Q: What does r²SCAN+rVV10 give for individual Nb atom on a free-standing 1H-MoTe2 monolayer in which O occupies one Te site of the upper Te plane (at its deepest site)?
A: The nearest-neighbor Nb–Te distance is 2.72 angstrom.